- triclinic C10H9N3O2S (space group P-1, triclinic): r²SCAN+rVV10 mean electron mass 5.30 electron masses
- orthorhombic BaBi2In2Sn (space group Pmc21, orthorhombic), 119Sn Mössbauer parameters: r²SCAN+rVV10 isomer shift against CaSnO3 or SnO2 (Sn) 2.68 mm/s, quadrupole splitting (Sn) 0.79 mm/s, field gradient Vzz (Sn) -9.27 ×10²¹ V/m², field gradient's asymmetry (Sn) 0.45
- tetragonal NbPd2Ta (space group P4/mmm, tetragonal): r2SCAN meta-GGA nearest neighbours (Pd–Pd) 2.80 Å, nearest neighbours (Ta–Nb) 2.80 Å
- rhombohedral Li3N4O12Rb (space group R32, rhombohedral): r2SCAN meta-GGA electron density of states mass 3.4 m_e, effective density of conduction states at 300 K 1.6e+20 per cm³, distance to the next conduction band 0.39 eV, hole mass 28 m_e, hole density of states mass 14 m_e, effective density of valence states at 300 K 1.3e+21 per cm³
- rhombohedral AlF6NaTl2 (space group R-3m, rhombohedral): r2SCAN meta-GGA distance to the next valence band 0.01 eV
- Ta2Nb4Au3C3 (space group C2/c): r2SCAN meta-GGA field gradient Vzz (Ta) 6.53 ×10²¹ V/m², field gradient's asymmetry (Ta) 0.09, quadrupole coupling size (Ta) 501 MHz, highest NQR line (Ta) 107 MHz
- triclinic C13H20BNO2 (space group P-1, triclinic): r²SCAN+rVV10 mean electron mass 4.10 electron masses
- orthorhombic BrSY (space group Pmmn, orthorhombic): r²SCAN+rVV10 hole density of states mass 1.3 m_e, effective density of valence states at 300 K 3.7e+19 per cm³, distance to the next valence band 0.01 eV
- monoclinic F6Ge2Sr (space group C2/m, monoclinic): r²SCAN+rVV10 hole mass (along c) 1.9 m_e, hole mass (normal to the bc plane) 7.1 m_e, hole mass (along b) 20 m_e
- tetragonal Cl2CsF2Rb (space group I4mm, tetragonal): r²SCAN + spin-orbit coupling valence spin splitting 0.00 meV, conduction spin splitting 0.00 meV
- YbIn (space group Pm-3m): r2SCAN meta-GGA mean Bader charge (Yb) 1.23 e, mean Bader charge (In) -1.23 e
- monoclinic Br4InK2Na (space group P2/m, monoclinic): r²SCAN + spin-orbit coupling valence spin splitting 0.00 meV, valence spin splitting coefficient α 0.00 eV Å, conduction spin splitting 0.00 meV, conduction spin splitting coefficient α 0.00 eV Å